Calculated properties

OH on TiN(111) terminated by a complete O layer in the following N positions, with H on one third of the O (associative (non-dissociative) adsorption at 1.08 nm⁻²) was studied in r²SCAN+rVV10 (remark: an idealized termination; at best metastable, as a reacted form is lower in r2SCAN+rVV10; a bond of the surface opens), where its sum of the net atomic Bader charges over the adsorbate equals -0.56 e, its work function shift upon adsorption equals -0.32 eV and its absolute net spin population of the adsorbate from Hirshfeld analysis equals 0.00 Bohr magnetons. the gas-phase dissociative electron attachment e⁻ + disilazane → SiH3NHSiH2⁻ + H was studied in r²SCAN-D4//ωB97X-D3(BJ) (remark: not checked against measurements), where its thermodynamic threshold energy at 0 K equals 2.41 eV. (Ca, Zr) co-doped layered hexagonal GaN with 12.5% Ca and 12.5% Zr on the cation sites, layers held flat (unstressed, disorder represented by a single Ga<sub>36</sub>Ca<sub>6</sub>Zr<sub>6</sub>N<sub>48</sub> quasirandom cell) was studied in r²SCAN+rVV10 (remark: the same calculation in HSE06 missed its lab check), where its calculated band-gap energy (counting any defect levels) equals 1.52 eV. An O atom (bonded to 2 In and 1 Ga; 3.49 Å from the defect) at interstitial H (charge -1; as H on metal; nearest metals In at 1.7 Å, In at 3.1 Å, In at 3.2 Å, Ga at 3.4 Å and Ga at 3.5 Å) in amorphous In-Ga-Zn oxide (In:Ga:Zn = 2:2:1) was studied in HSE06 on r²SCAN geometries (remark: such values missed their lab check; a learned potential made the glass; usually not the lowest form at this charge; includes a lasting rearrangement of the glass), where its ¹⁷O quadrupolar coupling constant C_Q equals 5.74 MHz. A C atom (in C2H3O; bonded to O and C, and to Ru of the surface) of reacted MeCHO (split into C2H3O (on Ru) and H (on Ru)) on pristine ruthenium (0001) substrate (surface coverage 0.99 nm⁻²) was studied in PBEsol ΔSCF on r²SCAN+rVV10 geometries (remark: not checked against measurements; other products may be lower), where its core-level C 1s binding-energy shift (relative to C bonded to H, O and C in gaseous MeCHO, after adding the adsorbate-free surface's work function) equals -3.52 eV. Within DFT (r2SCAN), an O atom (bonded to 1 Ga and 2 Zn; 2.56 Å from the defect) at an O vacancy (charge 0; the missing O was bonded to 1 In, 1 Ga and 2 Zn; nearest metals Ga at 1.8 Å, In at 2.3 Å, Zn at 2.5 Å, Zn at 2.5 Å and Zn at 3.2 Å) in a-InGaZnO<sub>4</sub> (remark: such values missed their lab check; a learned potential made the glass) is found to have a ¹⁷O quadrupolar coupling constant C_Q of 4.54 MHz and an EFG tensor asymmetry of 0.14. Within harmonic transition-state theory on r²SCAN+rVV10//rev-vdW-DF2, the decomposition of adsorbed AlCl to Al and Cl adatoms over aluminum-terminated RuAl(100) (remark: the same calculation in rev-vdW-DF2 missed its lab check on barriers) is found to have a lg(k<sub>fwd</sub>/s⁻¹) at 200 °C of 9.1, a lg(k<sub>fwd</sub>/s⁻¹) at 300 °C of 9.7, a lg(k<sub>fwd</sub>/s⁻¹) at 400 °C of 10.1, a log10 k<sub>b</sub> (s⁻¹ per site, unit coverages) at 300 °C of 9.0 and a log10 of the reactive sticking probability at 300 °C of 0.0. Cl⁻ formation from gas-phase WCl<sub>2</sub>(NH<sub>2</sub>)⁻ by neutral loss of WCl(NH<sub>2</sub>) was studied in ωB97M-V//ωB97X-D3(BJ) (remark: not checked against measurements; a ground state's spin is unsure), where its dissociation energy at 0 K equals 2.09 eV. a reaction intermediate of Al(CH<sub>3</sub>)<sub>2</sub>Cl + AlI<sub>3</sub> → Al(CH<sub>3</sub>)ClI + Al(CH<sub>3</sub>)I<sub>2</sub> (ligand exchange, gas phase) (total spin 0, having both the existing and the new bonds) was studied in r²SCAN-D4//ωB97X-D3(BJ) (remark: not checked against measurements), where its H − H(separated reactants) at 298 K equals -86.3 kJ/mol. Within rev-vdW-DF2, MoO2I2 adsorbed on Mo(110) precovered with 10.7 H per nm² (1.12 nm² cell) (remark: it may split as it lands) is found to have a Bader net charge Q<sub>ads</sub> of -1.94 e, an adsorbate-induced work function change of -0.34 eV and an ω<sub>max</sub> of the adsorbate (harmonic) of 551 cm^-1. Within r²SCAN-D4//ωB97X-D3(BJ), the gas-phase dissociative ionization e⁻ + TiF2(NMe2)2 → TiF2(NMe2) + NMe2⁺ + 2 e⁻ (remark: not checked against measurements; a ground state's spin is unsure; the ion is taken intact, though it has a lower isomer) is found to have a thermodynamic threshold energy at 0 K of 11.80 eV. Interstitial Zn in β-Si3N4 (P63/m) (charge +2, no free-carrier scattering, 1e20 defects/cm³, averaged over directions) was studied in PBEsol (partly with r²SCAN force constants) + T-matrix and Boltzmann transport (remark: the same calculation in r2SCAN missed its lab check on dopants that give free carriers; the defect's scattering is probably a little low; this method makes the pure crystal's conductivity far too high; rough, as an atom is too loosely held to be harmonic), where its LTC at 300 K with the defect modelled as massless and altering only the interatomic force constants equals 121 W m⁻¹ K⁻¹. An O atom (bonded to 1 In and 2 Zn; 2.65 Å from the defect) at an O vacancy holding two H (charge 0; as two H on metals; the missing O was bonded to 1 In and 3 Zn; nearest metals Zn at 2.1 Å, Zn at 2.1 Å, Zn at 2.3 Å, In at 2.3 Å and Zn at 3.2 Å) in amorphous oxide of In and Zn in the atomic ratio 1:3 was studied in DFT (r2SCAN) (remark: not checked against measurements; a learned potential made the glass; with the core hole its sign may differ), where its O 1s BE shift (initial state only) vs. mean O BE of the defect-free film equals -0.76 eV and its initial-state O 1s core-level binding energy shift relative to the same atom in the defect-free structure equals -0.27 eV. MoO2Cl2 adsorbed on a full inhibitor layer of (diethylamino)trimethylsilane (bound by SiMe3(NEt2) + H* → SiC3H9* + C4H11N; 2.8 per nm²), less one molecule per cell, on amorphous SiO<sub>2</sub> surface with an OH density of 4.1 nm⁻² (lateral cell area: 1.45 nm²) was studied in ωB97M-V//r²SCAN+rVV10 (remark: not checked against measurements; one patch of a glass that a learned potential made; the slab has a lower form), where its energy of molecular adsorption, with negative values meaning bound equals -0.61 eV. Within ωB97M-V//ωB97X-D3(BJ), gaseous Ta(NH2)2⁺ (triplet, cation of: diamidotantalum) (remark: the singlet is spin-contaminated, so the true gap may differ much; a ground state's spin is unsure) is found to have a S–T gap E<sub>singlet</sub> − E<sub>triplet</sub> (without ZPVE) of 0.00 eV. Within ωB97X-D3(BJ), gaseous TiCl4(PH3)⁻ (doublet, anion of: tetrachloro(phosphine)titanium) is found to have a Ti partial atomic charge (Hirshfeld) of 0.19 e, a minimum Hirshfeld atomic charge q(Cl) of -0.35 e, a most positive chlorine Hirshfeld atomic charge of -0.32 e, a phosphine ligand charge (Hirshfeld) of 0.10 e, a Hirshfeld spin population on the Ti atom of 0.89 and a Hirshfeld spin density on each chlorine atom of 0.03.